Calculated properties

When an O atom (bonded to 3 In and 1 Zn; 3.13 Å from the defect) at an O vacancy with one H 2.5 Å away (charge -1; as H on metal; the missing O was bonded to 2 In, 1 Ga and 1 Zn; the metals nearest to the vacant site are In at 1.8 Å, In at 1.9 Å, In at 2.7 Å, In at 3.3 Å and Ga at 3.6 Å) in In-Ga-Zn oxide (amorphous, 5:1:3 metal atomic ratio) is calculated with DFT (r2SCAN) (remark: not checked against measurements; a learned potential made the glass; it may ionize in a larger cell; metals trap two of the electrons, and in HSE06 such forms are almost never as stable as charge +1; without the cell's charged background, about 0.2 eV higher per unit of positive charge; with the core hole its sign may differ), the initial-state contribution to the O 1s binding energy shift from the average over O atoms in the defect-free film is 0.50 eV and the initial-state oxygen 1s core-electron binding energy minus that of the same atom without the defect is 0.03 eV.

We ran DFT (r2SCAN) on an O atom (bonded to 2 In and 2 Zn; 3.94 Å from the defect) at an O vacancy holding two H (charge +2; as one H on metal and a hydroxyl; the missing O was bonded to 4 In; nearest metals In at 2.2 Å, In at 2.2 Å, In at 2.5 Å, Zn at 3.0 Å and In at 3.1 Å) in In-Ga-Zn oxide (amorphous, 2:1:3 metal atomic ratio) (remark: not checked against measurements; a learned potential made the glass; includes a lasting rearrangement of the glass; without the cell's charged background, about 0.2 eV higher per unit of positive charge; with the core hole its sign may differ) and found that its initial-state contribution to the O 1s binding energy shift from the average over O atoms in the defect-free film is 0.15 eV and its initial-state oxygen 1s core-electron binding energy minus that of the same atom without the defect is 0.21 eV.

We ran DFT (r2SCAN) on an O atom (bonded to 4 In; 3.15 Å from the defect) at an O vacancy (charge +2; the missing O was bonded to 4 In; nearest metals In at 2.1 Å, In at 2.3 Å, In at 2.6 Å, In at 2.7 Å and In at 3.3 Å) in amorphous In2O3 (remark: not checked against measurements; a learned potential made the glass; without the cell's charged background, about 0.2 eV higher per unit of positive charge; with the core hole its sign may differ) and found that its initial-state contribution to the O 1s binding energy shift from the average over O atoms in the defect-free film is 0.13 eV and its initial-state oxygen 1s core-electron binding energy minus that of the same atom without the defect is 0.22 eV.

When an O atom (bonded to 1 In and 3 Zn; 2.83 Å from the defect) at an O vacancy with one H 2.5 Å away (charge -1; as H on metal; the missing O was bonded to 2 In and 2 Zn; the metals nearest to the vacant site are In at 1.6 Å, In at 1.9 Å, In at 2.5 Å, Zn at 2.5 Å and Zn at 2.8 Å) in In-Ga-Zn oxide (amorphous, 5:1:6 metal atomic ratio) is calculated with DFT (r2SCAN) (remark: not checked against measurements; a learned potential made the glass; it may ionize in a larger cell; metals trap two of the electrons, and in HSE06 such forms are almost never as stable as charge +1; includes a lasting rearrangement of the glass; without the cell's charged background, about 0.2 eV higher per unit of positive charge; with the core hole its sign may differ), the initial-state contribution to the O 1s binding energy shift from the average over O atoms in the defect-free film is 0.52 eV and the initial-state oxygen 1s core-electron binding energy minus that of the same atom without the defect is 0.20 eV.

We ran DFT (r2SCAN) on an O atom (bonded to 2 Ga and 1 Zn; 2.90 Å from the defect) at interstitial H (charge -1; as H on metal; nearest metals Zn at 1.6 Å, Zn at 1.8 Å, Ga at 2.8 Å, Zn at 2.9 Å and Zn at 2.9 Å) in non-crystalline Ga-Zn oxide of metal composition Ga:Zn = 1:1 (remark: not checked against measurements; a learned potential made the glass; usually not the lowest form at this charge; without the cell's charged background, about 0.2 eV higher per unit of positive charge; with the core hole its sign may differ) and found that its initial-state contribution to the O 1s binding energy shift from the average over O atoms in the defect-free film is -0.02 eV and its initial-state oxygen 1s core-electron binding energy minus that of the same atom without the defect is -0.14 eV.

When an O atom (bonded to 3 Ga; 3.46 Å from the defect) at an O vacancy holding one H (charge +1; as H on metal; the missing O was bonded to 2 Ga and 1 Zn; nearest metals Ga at 1.7 Å, Ga at 2.2 Å, Zn at 2.7 Å, Ga at 2.9 Å and Ga at 3.5 Å) in In-Ga-Zn oxide (amorphous, 1:4:1 metal atomic ratio) is calculated with DFT (r2SCAN) (remark: not checked against measurements; a learned potential made the glass; without the cell's charged background, about 0.2 eV higher per unit of positive charge; with the core hole its sign may differ), the initial-state contribution to the O 1s binding energy shift from the average over O atoms in the defect-free film is 0.59 eV and the initial-state oxygen 1s core-electron binding energy minus that of the same atom without the defect is 0.13 eV.

When an O atom (bonded to 3 Ga; 3.08 Å from the defect) at an O vacancy holding one H (charge -1; as H on metal; the missing O was bonded to 3 Ga; nearest metals Ga at 1.8 Å, Ga at 1.8 Å, Ga at 1.9 Å, Zn at 3.6 Å and Ga at 3.6 Å) in amorphous Ga-Zn oxide (Ga:Zn = 5:1) is calculated with DFT (r2SCAN) (remark: not checked against measurements; a learned potential made the glass; metals trap two of the electrons; without the cell's charged background, about 0.2 eV higher per unit of positive charge; with the core hole its sign may differ), the initial-state contribution to the O 1s binding energy shift from the average over O atoms in the defect-free film is 0.14 eV and the initial-state oxygen 1s core-electron binding energy minus that of the same atom without the defect is 0.17 eV.

When an O atom (bonded to 3 In and 1 Ga; 3.56 Å from the defect) at an O vacancy holding one H (charge +1; as H on metal; the missing O was bonded to 3 In and 1 Ga; nearest metals Ga at 1.8 Å, In at 2.2 Å, In at 2.3 Å, In at 2.8 Å and Ga at 3.4 Å) in non-crystalline In-Ga oxide of metal composition In:Ga = 3:1 is calculated with DFT (r2SCAN) (remark: not checked against measurements; a learned potential made the glass; without the cell's charged background, about 0.2 eV higher per unit of positive charge; with the core hole its sign may differ), the initial-state contribution to the O 1s binding energy shift from the average over O atoms in the defect-free film is 0.81 eV and the initial-state oxygen 1s core-electron binding energy minus that of the same atom without the defect is 0.08 eV.

We ran DFT (r2SCAN) on an O atom (bonded to 3 In and 1 Zn; 2.53 Å from the defect) at interstitial H (charge -1; as a hydroxyl; nearest metals In at 2.2 Å, In at 2.5 Å, Zn at 2.5 Å, In at 2.9 Å and Zn at 3.2 Å) in non-crystalline In-Zn oxide of metal composition In:Zn = 2:1 (remark: not checked against measurements; a learned potential made the glass; it may ionize in a larger cell; metals trap two of the electrons, and in HSE06 such forms are almost never as stable as charge +1; without the cell's charged background, about 0.2 eV higher per unit of positive charge; with the core hole its sign may differ) and found that its initial-state contribution to the O 1s binding energy shift from the average over O atoms in the defect-free film is 0.18 eV and its initial-state oxygen 1s core-electron binding energy minus that of the same atom without the defect is -0.04 eV.

When an O atom (bonded to 3 In and 1 Zn; 2.85 Å from the defect) at an O vacancy (charge +2; the missing O was bonded to 3 In and 1 Zn; nearest metals In at 2.0 Å, Zn at 2.2 Å, In at 2.2 Å, In at 2.9 Å and Zn at 3.1 Å) in In-Ga-Zn oxide (amorphous, 10:1:1 metal atomic ratio) is calculated with DFT (r2SCAN) (remark: not checked against measurements; a learned potential made the glass; includes a lasting rearrangement of the glass; without the cell's charged background, about 0.2 eV higher per unit of positive charge; with the core hole its sign may differ), the initial-state contribution to the O 1s binding energy shift from the average over O atoms in the defect-free film is 0.48 eV and the initial-state oxygen 1s core-electron binding energy minus that of the same atom without the defect is 0.20 eV.

When an O atom (bonded to 4 In; 2.96 Å from the defect) at an O vacancy (charge 0; the missing O was bonded to 3 In; nearest metals In at 1.7 Å, In at 1.8 Å, In at 2.1 Å, In at 3.5 Å and In at 3.8 Å) in amorphous In-Zn oxide (In:Zn = 5:1) is calculated with DFT (r2SCAN) (remark: not checked against measurements; a learned potential made the glass; it may ionize in a larger cell; with the core hole its sign may differ), the initial-state contribution to the O 1s binding energy shift from the average over O atoms in the defect-free film is 0.16 eV and the initial-state oxygen 1s core-electron binding energy minus that of the same atom without the defect is 0.07 eV.

We ran DFT (r2SCAN) on an O atom (bonded to 2 Ga and 1 Zn; 2.41 Å from the defect) at an O vacancy (charge +2; the missing O was bonded to 1 In, 1 Ga and 2 Zn; nearest metals Zn at 2.1 Å, Zn at 2.3 Å, Ga at 2.3 Å, In at 2.6 Å and Ga at 2.9 Å) in In-Ga-Zn oxide (amorphous, 1:1:4 metal atomic ratio) (remark: not checked against measurements; a learned potential made the glass; without the cell's charged background, about 0.2 eV higher per unit of positive charge; with the core hole its sign may differ) and found that its initial-state contribution to the O 1s binding energy shift from the average over O atoms in the defect-free film is 0.61 eV and its initial-state oxygen 1s core-electron binding energy minus that of the same atom without the defect is 0.23 eV.

When an O atom (bonded to 2 In and 2 Zn; 3.21 Å from the defect) at an O vacancy holding one H (charge -1; as H on metal; the missing O was bonded to 2 In and 1 Zn; nearest metals In at 1.5 Å, In at 1.8 Å, Zn at 2.1 Å, Ga at 3.3 Å and Zn at 3.5 Å) in amorphous InGaZnO4 of low density (5.24 g/cm³) is calculated with DFT (r2SCAN) (remark: not checked against measurements; a learned potential made the glass; it may ionize in a larger cell; metals trap two of the electrons, and in HSE06 such forms are almost never as stable as charge +1; without the cell's charged background, about 0.2 eV higher per unit of positive charge; with the core hole its sign may differ), the initial-state contribution to the O 1s binding energy shift from the average over O atoms in the defect-free film is -0.22 eV and the initial-state oxygen 1s core-electron binding energy minus that of the same atom without the defect is -0.12 eV.

When an O atom (bonded to 2 In and 1 Ga; 2.42 Å from the defect) at interstitial H (charge -1; as a hydroxyl; nearest metals Ga at 2.3 Å, Ga at 2.6 Å, In at 2.6 Å, In at 2.9 Å and Ga at 3.1 Å) in non-crystalline In-Ga oxide of metal composition In:Ga = 1:1 is calculated with DFT (r2SCAN) (remark: not checked against measurements; a learned potential made the glass; metals trap two of the electrons, and in HSE06 such forms are almost never as stable as charge +1; includes a lasting rearrangement of the glass; without the cell's charged background, about 0.2 eV higher per unit of positive charge; with the core hole its sign may differ), the initial-state contribution to the O 1s binding energy shift from the average over O atoms in the defect-free film is 0.14 eV and the initial-state oxygen 1s core-electron binding energy minus that of the same atom without the defect is 0.11 eV.

When an O atom (bonded to 2 Ga and 1 Zn; 3.08 Å from the defect) at an O vacancy (charge 0; the missing O was bonded to 1 Ga and 2 Zn; nearest metals Ga at 1.5 Å, Zn at 1.5 Å, Zn at 2.1 Å, Ga at 3.2 Å and Zn at 3.4 Å) in amorphous Ga-Zn oxide (Ga:Zn = 1:2) is calculated with DFT (r2SCAN) (remark: not checked against measurements; a learned potential made the glass; with the core hole its sign may differ), the initial-state contribution to the O 1s binding energy shift from the average over O atoms in the defect-free film is 0.38 eV and the initial-state oxygen 1s core-electron binding energy minus that of the same atom without the defect is 0.09 eV.

We ran DFT (r2SCAN) on an O atom (bonded to 3 Zn; 3.56 Å from the defect) at interstitial H (charge +1; as a hydroxyl; nearest metals Ga at 2.4 Å, Zn at 2.4 Å, Ga at 2.6 Å, Ga at 3.1 Å and Ga at 3.3 Å) in amorphous Ga-Zn oxide (Ga:Zn = 2:1) (remark: not checked against measurements; a learned potential made the glass; without the cell's charged background, about 0.2 eV higher per unit of positive charge; with the core hole its sign may differ) and found that its initial-state contribution to the O 1s binding energy shift from the average over O atoms in the defect-free film is -0.96 eV and its initial-state oxygen 1s core-electron binding energy minus that of the same atom without the defect is -0.01 eV.

When an O atom (bonded to 2 In and 2 Zn; 3.06 Å from the defect) at an O vacancy (charge 0; the missing O was bonded to 1 In and 2 Zn; nearest metals Zn at 1.6 Å, Zn at 1.6 Å, In at 1.9 Å, Zn at 3.3 Å and Zn at 3.4 Å) in non-crystalline In-Zn oxide of metal composition In:Zn = 1:2 is calculated with DFT (r2SCAN) (remark: not checked against measurements; a learned potential made the glass; with the core hole its sign may differ), the initial-state contribution to the O 1s binding energy shift from the average over O atoms in the defect-free film is 0.23 eV and the initial-state oxygen 1s core-electron binding energy minus that of the same atom without the defect is 0.08 eV.

When an O atom (bonded to 1 In and 3 Zn; 3.17 Å from the defect) at an O vacancy (charge +2; the missing O was bonded to 1 In and 2 Zn; nearest metals Zn at 2.0 Å, Zn at 2.1 Å, In at 2.2 Å, Zn at 3.4 Å and Zn at 3.6 Å) in amorphous In-Zn oxide (In:Zn = 1:1) is calculated with DFT (r2SCAN) (remark: not checked against measurements; a learned potential made the glass; without the cell's charged background, about 0.2 eV higher per unit of positive charge; with the core hole its sign may differ), the initial-state contribution to the O 1s binding energy shift from the average over O atoms in the defect-free film is 0.12 eV and the initial-state oxygen 1s core-electron binding energy minus that of the same atom without the defect is 0.13 eV.

We ran DFT (r2SCAN) on an O atom (neighbours Ga at 1.90 Å (which has 4 O), Ga at 1.90 Å (4 O), In at 2.08 Å (6 O); 2.56 Å from the defect) at an O vacancy holding one H (charge -1; as H on metal; the missing O was bonded to 1 In and 2 Ga; nearest metals Ga at 1.8 Å, Ga at 2.0 Å, In at 2.4 Å, Ga at 2.8 Å and In at 3.1 Å) in amorphous In-Ga oxide (In:Ga = 2:1) (remark: not checked against measurements; a learned potential made the glass; it may ionize in a larger cell; metals trap two of the electrons, and in HSE06 such forms are almost never as stable as charge +1; without the cell's charged background, about 0.2 eV higher per unit of positive charge; with the core hole its sign may differ) and found that its initial-state contribution to the O 1s binding energy shift from the average over O atoms in the defect-free film is -0.07 eV and its initial-state oxygen 1s core-electron binding energy minus that of the same atom without the defect is -0.34 eV.

We ran DFT (r2SCAN) on an O atom (bonded to 3 In and 1 Ga; 3.80 Å from the defect) at an O vacancy (charge 0; the missing O was bonded to 3 In; nearest metals In at 1.9 Å, In at 1.9 Å, In at 2.5 Å, In at 3.0 Å and Ga at 3.4 Å) in amorphous In-Ga-Zn oxide (In:Ga:Zn = 3:2:1) (remark: not checked against measurements; a learned potential made the glass; with the core hole its sign may differ) and found that its initial-state contribution to the O 1s binding energy shift from the average over O atoms in the defect-free film is -0.04 eV and its initial-state oxygen 1s core-electron binding energy minus that of the same atom without the defect is -0.05 eV.

When an O atom (bonded to 2 Ga and 2 Zn; 2.75 Å from the defect) at an O vacancy (charge +2; the missing O was bonded to 1 In and 2 Ga; nearest metals Ga at 2.2 Å, In at 2.2 Å, Ga at 2.8 Å, Zn at 3.0 Å and In at 3.1 Å) in In-Ga-Zn oxide (amorphous, 2:3:1 metal atomic ratio) is calculated with DFT (r2SCAN) (remark: not checked against measurements; a learned potential made the glass; without the cell's charged background, about 0.2 eV higher per unit of positive charge; with the core hole its sign may differ), the initial-state contribution to the O 1s binding energy shift from the average over O atoms in the defect-free film is 0.42 eV and the initial-state oxygen 1s core-electron binding energy minus that of the same atom without the defect is 0.12 eV.

We ran DFT (r2SCAN) on an O atom (bonded to 1 In and 2 Ga; 3.85 Å from the defect) at an O vacancy holding two H (charge 0; as two H on metals; the missing O was bonded to 1 In, 1 Ga and 1 Zn; nearest metals Zn at 1.8 Å, Ga at 2.1 Å, In at 2.6 Å, Ga at 3.1 Å and Ga at 3.2 Å) in In-Ga-Zn oxide (amorphous, 1:2:1 metal atomic ratio) (remark: not checked against measurements; a learned potential made the glass; with the core hole its sign may differ) and found that its initial-state contribution to the O 1s binding energy shift from the average over O atoms in the defect-free film is 0.15 eV and its initial-state oxygen 1s core-electron binding energy minus that of the same atom without the defect is 0.27 eV.

We ran DFT (r2SCAN) on an O atom (bonded to 4 Zn; 2.74 Å from the defect) at interstitial H (charge -1; as H on metal; nearest metals Zn at 1.6 Å, Zn at 1.7 Å, Zn at 2.4 Å, Zn at 2.4 Å and Zn at 3.0 Å) in non-crystalline Ga-Zn oxide of metal composition Ga:Zn = 1:5 (remark: not checked against measurements; a learned potential made the glass; usually not the lowest form at this charge; without the cell's charged background, about 0.2 eV higher per unit of positive charge; with the core hole its sign may differ) and found that its initial-state contribution to the O 1s binding energy shift from the average over O atoms in the defect-free film is -0.22 eV and its initial-state oxygen 1s core-electron binding energy minus that of the same atom without the defect is -0.27 eV.

We ran DFT (r2SCAN) on an O atom (bonded to 3 In and 1 Ga; 2.58 Å from the defect) at an O vacancy with one H 3.6 Å away (charge -1; as H on metal; the missing O was bonded to 3 In; the metals nearest to the vacant site are Ga at 1.7 Å, In at 1.7 Å, In at 2.3 Å, In at 3.1 Å and In at 3.1 Å) in In-Ga-Zn oxide (amorphous, 3:1:1 metal atomic ratio) (remark: not checked against measurements; a learned potential made the glass; it may ionize in a larger cell; metals trap two of the electrons, and in HSE06 such forms are almost never as stable as charge +1; without the cell's charged background, about 0.2 eV higher per unit of positive charge; with the core hole its sign may differ) and found that its initial-state contribution to the O 1s binding energy shift from the average over O atoms in the defect-free film is 0.22 eV and its initial-state oxygen 1s core-electron binding energy minus that of the same atom without the defect is -0.05 eV.

When an O atom (bonded to 3 Ga; 2.09 Å from the defect) at interstitial H (charge -1; as a hydroxyl; nearest metals Ga at 2.3 Å, Ga at 2.7 Å, Ga at 2.7 Å, Ga at 2.7 Å and In at 2.8 Å) in non-crystalline In-Ga oxide of metal composition In:Ga = 1:5 is calculated with DFT (r2SCAN) (remark: not checked against measurements; a learned potential made the glass; metals trap two of the electrons, and in HSE06 such forms are almost never as stable as charge +1; includes a lasting rearrangement of the glass; without the cell's charged background, about 0.2 eV higher per unit of positive charge; with the core hole its sign may differ), the initial-state contribution to the O 1s binding energy shift from the average over O atoms in the defect-free film is -0.46 eV and the initial-state oxygen 1s core-electron binding energy minus that of the same atom without the defect is -0.22 eV.

We ran DFT (r2SCAN) on an O atom (neighbours Ga at 1.80 Å (which has 4 O), Ga at 1.84 Å (4 O), Ga at 2.10 Å (5 O); 2.5 Å from the defect) at an O vacancy (charge 0; the missing O was bonded to 4 Ga; nearest metals Ga at 1.2 Å, Ga at 1.7 Å, Ga at 2.2 Å, Ga at 2.5 Å and Ga at 3.5 Å) in amorphous Ga2O3 (remark: not checked against measurements; a learned potential made the glass; with the core hole its sign may differ) and found that its initial-state contribution to the O 1s binding energy shift from the average over O atoms in the defect-free film is -0.05 eV and its initial-state oxygen 1s core-electron binding energy minus that of the same atom without the defect is 0.48 eV.